Calculated properties

cubic GaAs, S_{As}–C_{As} center, in the q = 0 charge state by r2SCAN (remark: such values missed their lab check, which had only other elements; one k-point can split like atoms by about 0.3 eV) => initial-state Ga 2p binding-energy shift from the perfect crystal (one atom 1.3 Å from the defect's centre) 0.37 eV, initial-state Ga 2p binding-energy shift from the perfect crystal (mean over 2 atoms 2.9 Å from the defect's centre) -0.10 eV, initial-state Ga 2p binding-energy shift from the perfect crystal (mean over 2 atoms 3.2 Å from the defect's centre) 0.42 eV, initial-state Ga 2p binding-energy shift from the perfect crystal (one atom 3.9 Å from the defect's centre) -0.07 eV, initial-state Ga 2p binding-energy shift from the perfect crystal (one atom 4.2 Å from the defect's centre) 0.54 eV, initial-state Ga 2p binding-energy shift from the perfect crystal (mean over 2 atoms 5.8 Å from the defect's centre) -0.12 eV
cubic Y2O3, point defect F_{O}, total magnetization (μB): 1 for q = 0, 0 for q = -1, metastable minimum for q = -1 by HISS (remark: a lower electronic state was found; the host also self-traps holes; such values missed their lab check) => emission width at 0 K (hole capture at charge -1) 0.51 eV
reaction Cu(dmap)2* → Cu(dmap)* + dmap* on Al-terminated θ-CuAl2(001) precovered with 2.7 C2H5 per nm², 1.83 nm² cell, dmap: 1-dimethylamino-2-propoxide by harmonic transition-state theory on optB88-vdW//rev-vdW-DF2 (remark: the same calculation in rev-vdW-DF2 missed its lab check on clean surfaces' barriers; the surface itself rearranges; an adsorbed state may be short-lived; the saddle has no imaginary mode on a rigid slab; may be too fast, as any rise to the separated fragments isn't counted) => log10 of the forward rate constant in s⁻¹ (200 °C) 12.1, log10 of the forward rate constant in s⁻¹ (300 °C) 12.2, log10 of the forward rate constant in s⁻¹ (400 °C) 12.2
the aqueous cleavage of the In-N bond of InCl2(H2O)-NHIn(OH)2(H2O) (a cluster model of InN) by HF with H3O⁺, 3 further explicit waters, etchant at 1 mol/L, its parts already together, a path on which the metal first binds the new group by PBE0-D3(BJ)/SMD//B3LYP-D4 (remark: this method missed its lab check; the metal has fewer neighbors than in many solids, so may react far more easily than its film; the metal may hold too few waters; ωB97M-V's barriers on metals are below measured ones; forms with a further bridge, which can be much lower, were left out) => Gibbs energy barrier at 25 °C (largest rise from the reactants or any minimum reached first) 68.7 kJ/mol, log10 of the Eyring rate per bond in s⁻¹ (25 °C, 1 mol/L of preassociated etchant) 0.8
gas-phase protonolysis TS for In(CH3)2I + HI → In(CH3)I2 + CH4, along the singlet reaction coordinate by ωB97X-D3(BJ) => In-C distance (breaking bond) 2.26 Å, In-C Mayer bond order (breaking bond) 0.76, H-I distance (breaking bond) 1.79 Å, H-I Mayer bond order (breaking bond) 0.63, In-I distance (forming bond) 2.96 Å, In-I Mayer bond order (forming bond) 0.43
cubic diamond (C), N_{C}–Ge_{C} center, most favourable atomic arrangement for each defect charge by HSE06 => change in formation energy at a hydrostatic volume change of -1.5% (charge +1, Fermi level at the valence band top) 460 meV, change in formation energy at a hydrostatic volume change of +1.5% (charge +1, Fermi level at the valence band top) -448 meV, change in formation energy at -2% biaxial strain in the (001) plane in the most favourable orientation (charge +1, Fermi level at the valence band top) 1226 meV, change in formation energy at +2% biaxial strain in the (001) plane in the most favourable orientation (charge +1, Fermi level at the valence band top) -795 meV, change in formation energy at -1% strain under uniaxial stress along [110] in the most favourable orientation (charge +1, Fermi level at the valence band top) 306 meV, change in formation energy at +1% strain under uniaxial stress along [110] in the most favourable orientation (charge +1, Fermi level at the valence band top) -210 meV
Co substituting for Al at the coincidence interface of RuAl(110) with Ta-terminated WC-type TaN(0001), one solute per 1.51 nm² of interface, lattice-matched at 6:10 surface cells with a 24.7° twist, mismatch strain of 1.6% and -0.5% taken up by TaN by r2SCAN (remark: not checked against measurements; an idealized interface, with no sites tried inside the TaN; its electronic state is unsure; the host has moments that may be an artifact; the conductor would break within itself first) => free-surface segregation energy from a substitutional site in bulk RuAl (negative if bound) (solute on the TaN fracture surface) 1.33 eV
amorphous Hf2Si2O5N2 network, reaction Si-O + HCl → Si-Cl + H-O of one molecule with one Si-O bond, lowest identified by screening such bonds by PBE0-D3(BJ) on r²SCAN+rVV10 geometries (remark: the same calculation in r2SCAN+rVV10 missed its lab check on reaction energies; a learned potential made the glass; the search is unsure in glasses with a metal; the attacked bond doesn't fully break) => reaction energy (from the free gas and the empty glass, negative if favourable) -0.20 eV
bimolecular gas-phase insertion step SiCl2 + Si(CH3)4 → CH3Si(CH3)2SiCl2CH3 by transition-state theory with Eckart tunneling on PW6B95-D3(BJ)//ωB97X-D3(BJ) (remark: the same calculation in ωB97M-V missed its lab check on rates; may be far slower at low pressure) => log10 of the rate constant in cm³ molecule⁻¹ s⁻¹ (100 °C, high-pressure limit) -29.0, log10 of the rate constant in cm³ molecule⁻¹ s⁻¹ (200 °C, high-pressure limit) -26.0, log10 of the rate constant in cm³ molecule⁻¹ s⁻¹ (300 °C, high-pressure limit) -24.1, log10 of the rate constant in cm³ molecule⁻¹ s⁻¹ (400 °C, high-pressure limit) -22.7
α-cristobalite SiO2(101) with 4.9 single silanols per nm², band of the O-H stretch of OH bonded to Si (one mode per cell) at the reacting site before the step O-SiMe3* + AlMe3 → O-AlMe2* + SiMe4 (earlier: SiMe3(NMe2) binds at O-H and loses NMe2 as HNMe2), 1.6 nm² cell by rev-vdW-DF2 => mean length of the stretching bonds 0.974 Å
diamond cubic Si, Cr_{i}–Au_{Si} center, μ_tot(q = 0) = 3 μB, μ_tot(q = -1) = 4 μB by HSE06 => transition level above valence band (0/-1) 1.02 eV, transition level below conduction band (0/-1) 0.12 eV
*Al(C2H5)3 + *RuCl4 → *Al(C2H5)3Cl + *RuCl3 on the mixed Al/Ru-terminated RuAl(110) surface by r²SCAN+rVV10//rev-vdW-DF2 (remark: this method puts whole depositions too far uphill; a bond is so stretched that an adsorbate may be little more than its pieces; the slab's lower magnetic state isn't used) => reaction energy (each species adsorbed separately) 1.34 eV
monoclinic Ga2O3, Li_{i}–Fe_{Ga} center, most favourable atomic arrangement for each defect charge by DD-r²SCAN (remark: the supercell may bias an open shell's anisotropy; not checked against measurements) => slope of the formation energy with tensile biaxial strain in the (001) plane (charge 0) -231 meV/%, slope of the formation energy with tensile strain under uniaxial stress along [100] (charge 0) -111 meV/%
gaseous Mg(SiMe3)Cl, name: chloro(trimethylsilyl)magnesium by ωB97X-D3(BJ) => zero-point energy 3.085 eV
reaction of the F⁻ anion with Hf(OH)3–OHf(OH)3 (model compound for HfO2) that cleaves the Hf–O linkage in water, with 2 extra explicit water molecules and 1 M etchant, route where the new group first attaches to the metal by PBE0-D3(BJ)/SMD//B3LYP-D4 (remark: this method missed its lab check; includes the metal's uptake of water; the metal may hold too few waters; forms with a further bridge, which can be much lower, were left out) => Gibbs energy of the reactant complex relative to the separated reactants (25 °C) -34.3 kJ/mol, Gibbs energy of the first transition state relative to the separated reactants (Hf-F forms, 25 °C) -13.3 kJ/mol, Gibbs energy of the first intermediate relative to the separated reactants (with the bond whole and a new group other than water on the metal, 25 °C) -84.6 kJ/mol, Gibbs energy of the second transition state relative to the separated reactants (H transfer, 25 °C) -37.8 kJ/mol, Gibbs energy of the second intermediate relative to the separated reactants (with the bond whole and a new group other than water on the metal, 25 °C) -87.0 kJ/mol, Gibbs energy of the third transition state relative to the separated reactants (Hf-O breaks and H transfer, 25 °C) -39.1 kJ/mol
a-GaZnO (Ga:Zn = 1:2), O atom (bonded to 2 Ga and 2 Zn; 2.98 Å from the defect) at an O vacancy holding one H (charge +1; as H on metal; the missing O was bonded to 2 Ga and 1 Zn; nearest metals Zn at 1.9 Å, Ga at 2.0 Å, Ga at 2.4 Å, Zn at 3.2 Å and Ga at 3.3 Å) by HSE06 on r²SCAN geometries (remark: such values missed their lab check; a learned potential made the glass; the sign means little, as η is near 1) => quadrupole coupling C_Q of ¹⁷O 2.52 MHz
amorphous phase of In-Ga-Zn-O with 5:1:6 cation stoichiometry, O atom (bonded to 2 In and 2 Zn; 3.37 Å from the defect) at an O vacancy (charge +2; the missing O was bonded to 1 In and 2 Zn; nearest metals In at 2.2 Å, Zn at 2.7 Å, Zn at 2.8 Å, Zn at 2.8 Å and Zn at 3.0 Å) by LAK on r²SCAN geometries (remark: such values missed their lab check; a learned potential made the glass; includes a lasting rearrangement of the glass) => quadrupole coupling C_Q of ¹⁷O 1.67 MHz
a single Zn adatom on two layers of pseudomorphic Zn on Cu(100) by r²SCAN+rVV10 (remark: not checked against measurements; a lower route may have been missed; the adatom is metastable, as it's lower once it enters or rearranges the surface; it may sink or react before it hops; the adatom is partly embedded, or the surface buckles under it; probably depends on the cell's size; the added element's arrangement is assumed) => hopping diffusion barrier in the easiest direction 0.218 eV, hopping diffusion barrier in the second easiest direction 0.337 eV
[Ti(NH3)(H2O)6]⁴⁺ in the aqueous phase, capped trigonal prismatic, spin multiplicity 1 by ωB97M-V/SMD//B3LYP-D4 with no outer waters => HOMO energy -13.476 eV, LUMO energy (may be a diffuse state) -2.541 eV, continuum solvation energy -3355.0 kJ/mol, dipole moment (about the center of mass) 2.42 D
4H-SiC, Mg_{Si}–B_{Si} center, kk configuration on Si sites, total magnetic moment 3 μ_B for q = 0 and 2 μ_B for q = -1, metastable configuration for q = -1 by HISS + one-dimensional multiphonon theory with HSE06 coupling (remark: the spin is unsure; the carrier changes its orbital on the way; near or past the s-wave limit, so it only shows fast capture; such values missed their lab check badly, and real capture can be far faster) => direct multiphonon capture cross-section at 300 K (hole capture at charge -1) 8.8e-15 cm²
amorphous phase of In-Ga-Zn-O with 4:2:3 cation stoichiometry, O atom (bonded to 3 In and 1 Zn; 3.70 Å from the defect) at an O vacancy with one H 2.7 Å away (charge -1; as H on metal; the missing O was bonded to 1 In, 1 Ga and 1 Zn; the metals nearest to the vacant site are Zn at 1.8 Å, In at 1.8 Å, In at 2.8 Å, In at 2.9 Å and Ga at 3.1 Å) by r2SCAN (remark: not checked against measurements; a learned potential made the glass; metals trap two of the electrons, and in HSE06 such forms are almost never as stable as charge +1; without the cell's charged background, about 0.2 eV higher per unit of positive charge; with the core hole its sign may differ) => initial-state O 1s binding-energy shift (relative to its element's mean in the defect-free film) -0.27 eV, initial-state O 1s binding-energy shift (relative to the same atom without the defect) -0.21 eV
amorphous Ga-Zn oxide (Ga:Zn = 1:5), Ga atom (bonded to 5 O; to 4 O without the defect; 3.83 Å from the defect) at an O vacancy with one H 2.5 Å away (charge -1; as H on metal; the missing O was bonded to 1 Ga and 3 Zn; the metals nearest to the vacant site are Ga at 1.6 Å, Zn at 1.6 Å, Zn at 1.7 Å, Zn at 2.5 Å and Ga at 3.2 Å) by LAK on r²SCAN geometries (remark: such values missed their lab check; a learned potential made the glass; metals trap two of the electrons, and in HSE06 such forms are almost never as stable as charge +1; the sign means little, as η is near 1) => quadrupole coupling C_Q of ⁷¹Ga -6.5 MHz
AlCl3 on Al/Rh-terminated RhAl(110) with 5.9 preadsorbed Cl atoms/nm², lateral cell area: 1.01 nm² by RPBE//rev-vdW-DF2 (remark: the same calculation in rev-vdW-DF2 missed its lab check on clean surfaces; an adsorbed state may be short-lived; it may split as it lands) => change in adsorption energy from the clean surface (positive if weaker) 1.46 eV
a-Si:H with 10 at.% H (H12Si108 model), reaction Si-Si + H2S → Si-SH + H-Si of one molecule with one Si-Si bond, at one 2.45 Å bond picked for a low product, with the attacked Si bonded to 1 H and 3 Si, and the leaving Si to 4 Si at angles of 109°, 119° and 122° to the bond by PBE0-D3(BJ) on r²SCAN+rVV10 geometries (remark: barely checked against measurements; a learned potential made the glass; other bonds change too; some cells of the glass have a lower form; probably about 0.2 eV too low, to judge by coupled cluster on molecules) => transition-state energy (relative to the free gas and the empty glass) 1.00 eV
the reaction AlH(CH3)2Cl* → AlH(CH3)Cl* + CH3* on Al/Cu-terminated η2-CuAl(001) (axes b < c < a) by r²SCAN+rVV10//rev-vdW-DF2 (remark: the same calculation in rev-vdW-DF2 missed its lab check) => activation barrier from the adsorbed reactant 0.12 eV
InP (space group F-43m, cubic), P primary knock-on atom (PKA), single 14.3 eV recoil along [-0.2 -1 -0.57] in a 144-atom cell at 0 K, 4-fold In coordination, launched 29° from the vector to a bonded neighbour, initial line of flight passing 1.2 Å from the In atom 2.2 Å ahead by r²SCAN molecular dynamics => potential energy over the perfect crystal's (at 39.53 fs) 6.42 eV, potential energy over the perfect crystal's (at 59.51 fs) 8.44 eV, potential energy over the perfect crystal's (at 85.85 fs) 9.53 eV, potential energy over the perfect crystal's (at 132.33 fs) 9.70 eV, potential energy over the perfect crystal's (at 192.92 fs) 12.18 eV, potential energy over the perfect crystal's (at 292.05 fs) 9.16 eV
amorphous In-Ga-Zn oxide (In:Ga:Zn = 3:2:1), O atom (bonded to 2 In, 1 Ga and 1 Zn; 3.53 Å from the defect) at an O vacancy with one H 6.8 Å away (charge +1; as H on metal; the missing O was bonded to 2 In, 1 Ga and 1 Zn; the metals nearest to the vacant site are Zn at 1.9 Å, In at 1.9 Å, Ga at 2.3 Å, In at 2.5 Å and In at 3.4 Å) by r2SCAN (remark: not checked against measurements; a learned potential made the glass; includes a lasting rearrangement of the glass; without the cell's charged background, about 0.2 eV higher per unit of positive charge; with the core hole its sign may differ) => initial-state O 1s binding-energy shift (relative to its element's mean in the defect-free film) -0.54 eV, initial-state O 1s binding-energy shift (relative to the same atom without the defect) -0.52 eV
O-covered Ir(100) at a coverage of 10.2 O atoms/nm², starting from the clean surface, reaction 1/2 O2(g) → O(surface), A = 1.18 nm² per surface cell by r²SCAN+rVV10 (remark: this method missed its lab check; a rebuilt layer, which a real surface needn't reach) => mean reaction energy (from zero up to this coverage) -1.91 eV, mean reaction energy (from 6.8 per nm² up to this coverage) -1.31 eV
a-InGaO (In:Ga = 3:1), O atom (bonded to 3 In and 1 Ga at 1.82 to 2.44 Å), defect-free quenched configuration #8 by LAK on r²SCAN geometries (remark: such values missed their lab check; a learned potential made the glass) => quadrupole coupling C_Q of ¹⁷O 2.80 MHz
gaseous BeS, name: beryllium monosulfide by binary-encounter-Bethe (BEB) theory on G0W0 levels//ωB97X-D3(BJ) (remark: not checked against measurements) => electron energy at the peak of the ionization cross section 50 eV
wurtzite AlN(0001) thin film sandwiched between MoSi2(110) electrodes under short-circuit conditions, 8 cation planes thick, tetragonal MoSi2 strained to fit the film, abrupt single-domain model, polarized from bottom to top, with one N vacancy in the outermost layer at the top interface, one per 75 Å², neutral cell, planes counted from the interface that the polarization points away from by r²SCAN+rVV10 (remark: not checked against measurements; an electrode reconstructed) => defect-induced band shift relative to the Fermi level in cation plane 1 0.03 eV, defect-induced band shift relative to the Fermi level in cation plane 2 0.04 eV, defect-induced band shift relative to the Fermi level in cation plane 3 0.06 eV, defect-induced band shift relative to the Fermi level in cation plane 4 0.07 eV, defect-induced band shift relative to the Fermi level in cation plane 5 0.09 eV, defect-induced band shift relative to the Fermi level in cation plane 6 0.11 eV
F2/monolayer WS2, freestanding, molecularly adsorbed at 0.72 per nm² by HSE06-D3//r²SCAN+rVV10 (remark: not checked against measurements; at best metastable, as a reacted form is lower in r2SCAN+rVV10) => adsorption energy (negative if bound) -0.08 eV